DFT results

Zn4TeSe3 in P-43m, cubic / DFT (PBEsol) (remark: doubtful) / total (electronic + ionic) dielectric constant: 11
rock-salt HfN, neutral nitrogen monovacancy (V(N)), supercell size: 32 atoms, chemical potential limit: N-rich / DFT (PBE) (remark: doubtful: it includes the strain energy of another functional's geometry) / formation energy: 3.3 eV
Ba3CaRu2O9 in P-3m1, neutral Ba vacancy (site 2 of 2), 30-atom cell, from the pure elements / DFT (PBE) (remark: doubtful: it includes the strain energy of another functional's geometry) / formation energy: 6.1 eV
Ni2AlO4 in I41/amd, tetragonal, cobalt replacing nickel (Co(Ni)), 1 of 8 replaced / DFT (PBE) (remark: not the ground state) / a-axis lattice constant: 5.750 Å / lattice constant c: 8.202 Å / average bond length at the dopant site (6 nearest neighbors): 1.930 Å / relative change in volume per atom: -0.592 %
SnGe6Si3 in R3m / GFN1-xTB (tight binding) / DOS near EF (about ±0.4 eV): 0.092 states/eV per atom
rutile MgF2 / r2SCAN meta-GGA / a-axis lattice constant: 4.605 Å / lattice constant c: 3.035 Å / density: 3.215 g/cm³ / ⟨dNN⟩: 1.972 Å / minimum nearest-neighbour distance: 1.972 Å [lab value: a = 4.621, c = 3.052 Å (rutile), density 3.18 g/cm³ (Irtran 1)]
HfZrTiSiO8 in I-4m2, tetragonal / HSE06 hybrid DFT / computed bandgap: 5.4 eV
NiNb2S5 in Cmcm, orthorhombic, 2D sheet, layer count 1 / PBE+D3(BJ) / enthalpy of formation: -0.9 eV/atom
InGa2Al3N6 in Cm, monoclinic, neutral gallium monovacancy (V(Ga)) (site 1 of 2), 36-atom supercell / PBE0@PBE / computed largest eigenvalue gap in the neighborhood of the Fermi level: 1.131 eV / computed energy gap between occupied and unoccupied states: 0.927 eV / net spin magnetization integrated over the cell: 3 μ_B / largest single-site spin moment (m_max): 0.227 μ_B
FeIn2S4 in Fd-3m / DFT (PBE) / atomic volume: 22 Å^3/atom
ZrTiSe3Te in Pm, monoclinic, 2D sheet, layer count 1 / DFT-LDA (remark: doubtful: it includes the strain energy of another functional's geometry) / enthalpy of formation: -1.1 eV/atom
Ni4AgZn5 in P4/mmm, tetragonal / DFT-LDA / DOS near EF (about ±0.4 eV): 0.387 states/eV per atom
K2PdCl4 in P4/mmm / DFT (PBE) (remark: doubtful: it includes the strain energy of another functional's geometry) / enthalpy of formation: -1.4 eV/atom [lab value: formation enthalpy -1095 kJ/mol (298.15 K)]
Tl3NbS2Se2 in Fmm2, orthorhombic, neutral sulfur antisite on the thallium site (S(Tl)) (6-fold site), 32-atom simulation cell, with respect to the elemental phases / DFT (PBE) / formation energy: 1.6 eV
NiAs-type CrTe in P63/mmc, (10-10) surface, 7.0 Å film / DFT (PBEsol) / magnetization M: 1.9 μB/atom
HfNbN2 in P3m1, trigonal, neutral nitrogen monovacancy (V(N)), 36-atom supercell / DFT (PBEsol) / average outward displacement of the defect's nearest neighbors: 0.011 Å / largest host-atom relaxation distance: 0.081 Å